Simulation summary

magnesium bismuth oxide MgBi2O6 (space group P4_2/mnm), +3% uniaxial strain along [001] | optB88-vdW | calculated bandgap 0.00 eV; vs experimental value: MgBi2O6 (P42/mnm): band gap 1.8 eV (approximate, n-type conducting)
Fe-Ni compound Fe5Ni (space group P4/mmm), -1.5% uniaxial strain along [001] | HSE (remark: not the ground state) | calculated bandgap 0.00 eV
Hf3NbCN3 (space group Pm-3m) | AM05 | N(E) within ~0.2 eV of EF 0.319 states/eV per atom
Mn2Hg2SeTe3 (space group P3m1) | PBEsol+SOC (remark: not the ground state) | N(E) within ~0.2 eV of EF 0.110 states/eV per atom | highest spin magnetic moment among all atomic sites 4.294 μB | magnitude of the largest atomic orbital magnetic moment 0.026 μB
rock salt magnesium selenide, +2.4% uniaxial strain along [001] | GGA-PBEsol | atomic volume 20.5 Å3/atom
chalcopyrite magnesium silicon arsenide | GGA-PBEsol | atomic volume 23.3 Å3/atom
thallium cobalt trichloride (space group P6_3/mmc), -2.4% biaxial strain in the (10-10) plane, other dimensions held | GGA-PBEsol (remark: without LO-TO splitting) | top zone-centre optical mode 274 cm⁻¹
lead zinc selenide PbZnSe2 (space group Pmn2_1) | GGA-PBEsol | heat of formation -0.50 eV per atom